Within r²SCAN+rVV10, a polar o-phase (Pca21) ZrO2 (110) film with 8 layers of metal ions and vacuum on both sides (c is the polar axis, 3 O exchanged for 2 N, 1× per 37 Å² on each surface) (remark: not checked against measurements) is found to have a percentage change from bulk in the separation of cation layers 1 and 2 (labelled from the surface inwards, mean of upper and lower faces) of -9.9 %, a percentage change from bulk in the separation of cation layers 2 and 3 (labelled from the surface inwards, mean of upper and lower faces) of -1.2 %, a percentage change from bulk in the separation of cation layers 3 and 4 (labelled from the surface inwards, mean of upper and lower faces) of 2.9 % and a percentage change from bulk in the separation of cation layers 4 and 5 (labelled from the surface inwards, mean of upper and lower faces) of -1.2 %.